Computed values

We ran PBEsol on r²SCAN+rVV10 geometries on a free-standing (101) film of 6 cation layers cut from rutile (P42/mnm) TiO2 (2×1 cell, with 1 H2O taken up on each face per 50 Å² cell) (remark: not checked against measurements; these methods wrongly put other TiO2 phases below rutile) and found that its energy above the bulk rutile polymorph (P42/mnm) plus free H₂O at 0 K is 175.9 meV per cation.